DFT results

N12 gives Co substituting for Cu in LaScCu4 [Cmmm] (1 in 16) (remark: doubtful: it includes the strain energy of another functional's geometry) a substitution energy of 0.09 eV.
HISS+SOC predicts that InGa2AlSb4 [I-42m] has a calculated maximum gap around the Fermi energy of 0.851 eV and a calculated highest occupied to lowest unoccupied eigenvalue gap of 0.851 eV.
PBEsol gives ordered Sc0.75Ga0.25N [C2/c, no. 15] a CBM effective mass of 0.32 m₀.
PBEsol gives platinum-site nickel (Ni_Pt) in V-Pt compound VPt3 [Pm-3m, no. 221] (1 in 24) a N(E) within ~0.4 eV of EF of 1.016 states/eV per atom, a spin polarization P close to the Fermi level of 67.11 %, a total magnetization of the cell of 9.955 Bohr magnetons and a largest on-site spin moment of 1.482 Bohr magnetons.
HSE12+SOC gives the (100) surface of NbAsO5 [P4/n] (9.9 Å film) an ionization potential of 9.14 eV.
LDA predicts that Ag substituting for Hg in HgZn3Te4 [Pmn21] (1 in 4) (remark: doubtful: it includes the strain energy of another functional's geometry) has a substitution energy of 0.63 eV.
r2SCAN+SOC gives boron-site sulfur (S_B) (next to 1 B and 2 C) in B2 C1 Y1 [Pbam, no. 55] (1 in 16) (remark: doubtful: it includes the strain energy of another functional's geometry) a substitution energy of 2.63 eV.
r2SCAN predicts that a neutral Ir vacancy in La2Ir3Ga [R-3m] (24-atom cell) has a N(E) within ~0.4 eV of EF of 0.519 states/eV per atom.
r2SCAN gives the (11-20) surface of SrCa2Mg2Ga2 [R-3m] (4.8 Å film) an average nearest-neighbour interatomic distance of 2.897 Å, a vertical distance between the film's topmost and bottommost nuclei of 2.929 Å and a minimum atomic pair distance r_min of 2.650 Å.
HSE06 gives As3 Ba8 H4 Sb1 [I4mm, no. 107] a mh* (harmonic average over directions) of 0.423 m₀ and an enthalpy of mixing ΔH_mix from the P4/nmm end members Ba2SbH and Ba2AsH of 6.011 meV/atom.
BEEF-vdW predicts that the (100) surface of Ti4Co [I4/m] (3.5 Å film) (remark: doubtful: it includes the strain energy of another functional's geometry) has a surface energy γ of 2.11 J m⁻².
HSE06 gives Ag1 Ba1 O6 Sb1 Sr1 [I-4, no. 82] a ΔHf of -1.67 eV per atom.
r2SCAN+D3(BJ) predicts that GaBNP [C2/m] has a lattice parameter along the a axis of 13.12 Å, a length of lattice vector b of 3.235 Å, a c lattice constant of 5.620 Å, a ρ of 3.802 g/cm³, an average nearest-neighbour interatomic distance of 1.652 Å and a β (conventional cell) of 113.2 °.
HSE06+D3(BJ) predicts that ZrI2Cl [Amm2] (remark: doubtful) has a calculated maximum gap around the Fermi energy of 0.968 eV.
HSEsol predicts that a film, in (11-20) orientation, of ordered InP0.75As0.25 (about 10 Å thick ({110} on the underlying cubic axes), with Sb for the outermost As) has an electron affinity (EA) of 3.99 eV.
r2SCAN+rVV10 predicts that the (010) surface of Pb4SnSe2Te3 [Cm] (6.7 Å film) has a calculated Eg of 0.66 eV.
PBEsol gives the (001) face of K2NiF4 (potassium nickel fluoride) [I4/mmm, no. 139] (19.4 Å film) (remark: not the ground state) an ionization potential of 3.75 eV.
HSE06 gives the (100) face of SnGe5 (tin germanide) [Cmc21, no. 36] (12.3 Å film, hydrogen-capped) a calculated smallest direct gap of 1.511 eV.
HSE06 predicts that RhIn2S4 (rhodium indium sulfide) [Imma, no. 74] has a N(E) within ~0.4 eV of EF of 0.218 states/eV per atom.
r2SCAN predicts that the neutral helium interstitial (He_i) in Ta-Nb-Mo compound Ta4NbMo3 [Pmmm, no. 47] (32-atom cell) has a N(E) within ~0.4 eV of EF of 0.825 states/eV per atom.
r2SCAN predicts that nitrogen-site chlorine (Cl_N) in InN (indium nitride) (1 in 18) (remark: doubtful) has a substitution energy of 0.72 eV.
rVV10 predicts that V3CrSe8 (vanadium chromium selenide) [R-3m, no. 166] has a N(E) within ~0.4 eV of EF of 0.638 states/eV per atom, a spin polarization P close to the Fermi level of -17.74 %, a Voigt–Reuss–Hill shear modulus of 19.01 GPa, a VRH Young's modulus of 48.19 GPa, a single-crystal elastic constant C11 of 95.12 GPa and a single-crystal elastic constant C12 of 11.68 GPa.
HSE12s predicts that the Fe-Pt-Ni compound Fe2Pt5Ni3 [P4/mmm, no. 123] has a N(E) within ~0.4 eV of EF of 0.265 states/eV per atom, a spin polarization P close to the Fermi level of -29.40 % and a largest on-site spin moment of 3.606 Bohr magnetons.
LDA gives In substituting for Pd in PdCuZn2 [P4/mmm] (1 in 8) a N(E) within ~0.4 eV of EF of 0.305 states/eV per atom.
PBEsol predicts that ordered HgSe0.375S0.125Te0.5 [C2, no. 5] has a ΔHf of -0.16 eV per atom.
r2SCAN+SOC predicts that nickel-site silver (Ag_Ni) in W-Co-Ni compound WCo2Ni [P4/mmm, no. 123] (1 in 8) (remark: doubtful: the average over energy may be far from the value at the Fermi level itself, and can even change the other way) has a N(E) within ~0.4 eV of EF of 0.861 states/eV per atom.
r2SCAN gives copper-site palladium (Pd_Cu) in La-Cu-Al compound LaCu2Al3 [P6/mmm, no. 191] (1 in 18) a substitution energy of -1.34 eV.
r2SCAN-L predicts that a film, in (001) orientation, of Y-Sc compound Y3Sc2 (about 8 Å thick ({11-21} on the underlying hexagonal axes), with La for the outermost Sc) has a N(E) within ~0.2 eV of EF of 1.731 states/eV per atom.
HSE06@PBE gives an atomically thin sheet of ordered Sb2S0.5Se0.5Te2 [Cm, no. 8] (1 layer) (remark: doubtful) an electron affinity (EA) of 3.87 eV.
HSE06 predicts that zinc-site gold (Au_Zn) in Ba2ZnAs2 (barium zinc arsenide) [C2/c, no. 15] (1 in 6) (remark: doubtful: it includes the strain energy of another functional's geometry) has a substitution energy of 1.22 eV.
HSE06 gives the (110) face of Ba-Mg-La compound Ba4Mg5La [P4/mmm, no. 123] (8.9 Å film) a calculated Eg of 0.00 eV.
rigid-ion Morse (force field) gives the (10-11) face of CaO (calcium oxide) [P63/mmc, no. 194] (8.3 Å film) a surface energy γ of 1.18 J m⁻². When CaO (Fm-3m) is measured, the mean surface energy is 1.31 J/m² (heat of solution).